Computed values

Formula & Space group & Case & Theory & Computed minimum direct band gap [eV] \\
\hline
Sr2ScSbO6 & P21/c & (010) surface, 5.7 Å film & HSE12s & 4.327 \\
CsAu₂P & Cmcm, orthorhombic & (110)-oriented surface, 8.7 Å thick layer & HSE06 & 1.482 \\